DFT results

| Crystal | Case | Functional | Remark | Result |
|---|---|---|---|---|
| Mo native oxide, modeled as a-MoO3 with 4.1 OH/nm² | reaction O-H* + MoCl5 → O-MoCl4* + HCl at a full inhibitor layer of bis(dimethylamino)dimethylsilane (bound by SiMe2(NMe2)2 + H* → SiC4H12N* + C2H7N; 2.0 per nm²), less one molecule per cell,, A = 1.46 nm² per cell | r²SCAN+rVV10 | not checked against measurements; one patch of a glass that a learned potential made; the reference layer relaxed to a lower form; the top may be a constrained point on the way into the layer | transition-state energy (relative to the separated reactants) -1.00 eV; shift of the transition-state energy by the inhibitor (inhibited less uninhibited surface, each at its best site) -0.70 eV |
| hydroxylated monoclinic ZrO2(-111), with 4.5 bridging OH per nm² | reaction [C4H10O3P]H* + Hf(NMe2)4 → [C4H10O3P]Hf(NMe2)3* + HNMe2 (Hf(NMe2)4 = tetrakis(dimethylamido)hafnium) at a full inhibitor layer of butylphosphonic acid (bound by BuPO3H2 + OH* → PC4H10O3* + H2O; 4.5 per nm²), less one molecule per cell,, 1.33 nm² cell | ωB97M-V//r²SCAN+rVV10 | not checked against measurements; the reference layer relaxed to a lower form; the top may be a constrained point on the way into the layer | transition-state energy (relative to the separated reactants) -0.78 eV; activation barrier (from the adsorbed state) 0.13 eV |
| OH-terminated monoclinic HfO2(-111) (2.3 terminal and 2.3 bridging OH nm⁻²) | reaction O-H* + RuCp2 → O-Ru(C5H5)* + CpH (RuCp2 = bis(cyclopentadienyl)ruthenium), A = 1.31 nm² per cell | r²SCAN+rVV10 | the reference surface relaxed to a lower form | Bader charge of the reacting H atom at the transition state 0.17 e; Bader charge of the reacting Ru atom at the transition state 0.79 e |
| bare (100) face of TiN | reaction Ru(tmm)(CO)3 → Ru(tmm)(CO)2* + CO* (Ru(tmm)(CO)3 = tricarbonyl(trimethylenemethane)ruthenium) at a full inhibitor layer of imidazole (bound by imidazole → C3H3N2* + ½ H2; 3.9 per nm²), less one molecule per cell,, 1.78 nm² surface unit cell, gas-phase pressure of 10 Pa | transition-state theory on optB88-vdW//r²SCAN+rVV10 | not checked against measurements; from a constrained structure, not a true saddle; the inhibitors move aside, over an unknown barrier; the top may be a constrained point on the way into the layer; with estimated vibrations | log10 of the rate constant of the reaction from the adsorbed state in s⁻¹ (250 °C) 2.5; log10 of the reverse rate constant in s⁻¹ (250 °C) 4.2; log10 of the forward rate per site in s⁻¹, ignoring the reverse reaction (250 °C) 0.9 |
| bare W(110) | (cyclopentadienyl)tris(dimethylamido)hafnium adsorbed on a full inhibitor layer of benzenethiol (bound by PhSH → C6H5S* + ½ H2; 2.0 per nm²), less one molecule per cell,, 1.48 nm² cell | optB88-vdW//r²SCAN+rVV10 | not checked against measurements | molecular adsorption energy (negative if bound) -1.93 eV |
| bare Cu(100) | reaction MoCl5 → MoCl4* + Cl* at a full inhibitor layer of butanethiol (bound by BuSH → C4H9S* + ½ H2; 5.9 per nm²), 1.01 nm² cell | r²SCAN+rVV10 | not checked against measurements; a product has no bond to the surface, and might desorb | reaction energy (from the separated reactants to the adsorbed products) -0.88 eV |
| amorphous WO3 with 4.1 OH per nm² (a model of tungsten's native oxide), carrying the product of O-H* + Mo(cht)(CO)3 → O-Mo(CO)3(cht·H)* | reaction Mo(CO)3(cht·H)* + H2 → MoH(CO)3(cht·H)* + H* (with that H on an atom that held the fragment), A = 1.46 nm² per cell | optB88-vdW//r²SCAN+rVV10 | not checked against measurements; a lower path may exist; an unconfirmed saddle; one patch of a glass that a learned potential made; the precursor's own reaction is doubtful | activation barrier (from the adsorbed state) 1.14 eV; transition-state energy (relative to the separated reactants) 1.00 eV |
| GaN(0001) slab in which three of every four top gallium atoms carry OH and the fourth carries H2O | HfCl4 adsorbed, A = 1.05 nm² per cell | transition-state theory on r²SCAN+rVV10 | not checked against measurements; includes a surface proton's move; the polar slab has an unscreened field; the slab has a lower form | Arrhenius activation energy of molecular desorption (250 °C) 2.02 eV; log10 of the prefactor of molecular desorption in s⁻¹ (250 °C) 18.9; log10 of the rate constant of molecular desorption in s⁻¹ (150 °C) -5.2; log10 of the rate constant of molecular desorption in s⁻¹ (250 °C) -0.6; log10 of the rate constant of molecular desorption in s⁻¹ (350 °C) 2.5; log10 of the rate constant of molecular desorption in s⁻¹ (450 °C) 4.7 |